First-principles data

Task: estimate the HISS result for Si4CGe3 [Cm].
Answer: density of states within about 0.4 eV of the Fermi level 0.021 states/eV per atom